Task: estimate the HSE06 on r2SCAN geometries result for a Ga atom (neighbours O at 1.82, 1.86 and 1.89 Å; nearest metal Ga at 3.19 Å; 1.73 Å from the defect) with the most spin in its sphere at an O vacancy (charge +1; the missing O was bonded to 1 In, 1 Ga and 1 Zn; nearest metals Ga at 1.7 Å, Zn at 2.1 Å, In at 2.4 Å, Zn at 3.0 Å and Ga at 3.5 Å) in InGaZnO4 in the amorphous phase (remark: a learned potential made the glass; this form is never the stable one in HSE06).
Answer: s-like net spin within the atom's PAW radius 0.112 electrons, atomic p spin population (PAW sphere) 0.117 electrons and d-orbital spin population in the atom's PAW sphere 0.006 electrons

Task: estimate the rev-vdW-DF2 result for the reaction CH3CNHCH* → CH3CNCH* + H* on Ir(111).
Answer: length of the breaking N-H bond in the transition state 1.48 Å, abs(ν_imag) at the TS, rigid slab 1120 1/cm, Q_ads^TS (Bader, net) -0.30 e and ZPE correction to Ea,fwd -0.24 eV

Q: What does r2SCAN+rVV10 give for the band of the symmetric C-H stretch of CH3 bonded to Si (3 modes per cell) at the reacting site after the step N-H* + SiMe3(NMe2) → N-SiMe3* + HNMe2 on (101) facet of SiO2 (α-cristobalite) terminated by NH2 at an areal density of 4.9 nm⁻² (lateral cell size 1.6 nm²) (remark: not checked against measurements; one of several forms of this termination; the product may have lower forms)?
A: The IR band intensity per simulation cell (electric field along the surface normal) is 7.1 km/mol.

Task: estimate the transition-state theory on optB88-vdW//r2SCAN+rVV10 result for HfI4 adsorbed on a full inhibitor layer of butanethiol (bound by BuSH → C4H9S* + ½ H2; 5.7 per nm²) on bare Ru(0001) (1.57 nm² cell) (remark: not checked against measurements; with estimated vibrations).
Answer: log10 of the molecular desorption rate constant in s⁻¹ at 150 °C 11.9 and log10 of the molecular desorption rate constant in s⁻¹ at 250 °C 13.0

Q: What does optB88-vdW//r2SCAN+rVV10 give for the reaction triazole → C2H2N3* + H* (by C-H scission; triazole = 1,2,4-triazole) on clean (110) surface of molybdenum (lateral cell area: 1.12 nm²) (remark: not checked against measurements)?
A: The ΔE_rxn (separated reactants → adsorbed products, surface annealed) is -2.71 eV.

Q: What does PBEsol at r2SCAN's lattice give for S on N's site next to interstitial H in wurtzite GaN in P63mc (charge 0, Cs symmetry)?
A: The minimum H-Ga bond distance at the defect site is 1.630 Å.

Q: What does r2SCAN+rVV10 give for wurtzite Al0.67Sc0.33N with 16.7% La on the cation sublattice ((0001) epitaxial film, +2% biaxial strain, alloy modeled by one Al24Sc16La8N48 SQS)?
A: The Q_Bader(Al), mean is 2.47 e, the Q_Bader(Sc), mean is 1.88 e, the Q_Bader(La), mean is 1.81 e and the Q_Bader(N), mean is -2.17 e.

Q: What does r2SCAN ΔSCF on r2SCAN+rVV10 geometries give for a surface Hf atom (bonded to 6 O, and to O of the adsorbate; 1.2 Å below the adsorbate-free surface's top heavy atom) beside intact adsorbed acetic acid on pristine (001) facet of m-HfO2 (adsorbed at a surface density of 0.95 × 10¹⁴ per cm²) (remark: its lab check passed, but had no case like this; the surface is metastable, as it has a lower form; its calibration, in a metal, may not carry over; at best metastable, as a reacted form is lower; a bond of the surface opens; less sure for a transition metal in a compound)?
A: The Hf 4f7/2 binding energy (referenced to the vacuum level of the adsorbate-free surface, calibrated to one measured line) is 22.23 eV.

Task: estimate the DFT (PBEsol) result for the band of the wag of PH2 bonded to Si (one mode per cell) at the reacting site after the step PH3(g) → PH2* + H* (at the two atoms of one dimer (bare Si and bare C)) on silicon (001) (clean, 2x1 reconstruction) (lateral cell size 2.4 nm²) (remark: not checked against measurements; the product may have lower forms; rough, from few k-points).
Answer: infrared intensity per cell, sum of the two in-plane polarizations 370 km/mol

Q: What does TASK on r2SCAN geometries give for 3C-SiC:Ge (F-43m, 0.926% of C sites, [Ge] = 4.5×10²⁰ cm⁻³) (periodic neutral impurities, r2SCAN lattice of the undoped host, spin-orbit coupling neglected) (remark: not checked against measurements)?
A: The ΔE of the lowest split CBM level (doped minus undoped) is -0.070 eV, the spectral weight (split conduction band edge, lowest level) is 33 %, the ΔE of the second-lowest split CBM level (doped minus undoped) is 0.022 eV and the spectral weight of the second-lowest sublevel of the split CBM is 66 %.

Task: estimate the HSE06//r2SCAN+rVV10 result for initially bare Si0.5Ge0.5(100), with buckled dimers (p(2×2)), after adsorbing 6.5 HF per nm² (lateral cell area of 1.23 nm²) (remark: a rebuilt layer, which a real surface needn't reach; one random arrangement of the alloy; r2SCAN+rVV10 missed its lab check on level shifts).
Answer: VBM of the upper half of the slab vs. vacuum -6.17 eV and lowest unoccupied state in the upper half of the slab, referenced to the vacuum level -4.16 eV

Task: estimate the r2SCAN on HSE06 geometries result for interstitial Au in β-Si3N4 in P63/m (charge 0, spin 1/2, about C3h symmetry, nucleus: Si with 4 N at 1.73 to 1.74 Å, 3.96 Å from the atom with the most spin, mean of 6 alike) (remark: the isotropic part lacks core polarization).
Answer: A_iso(²⁹Si) 0.34 MHz and ²⁹Si dipolar hyperfine coupling T (A∥ = a_iso + 2T) -0.26 MHz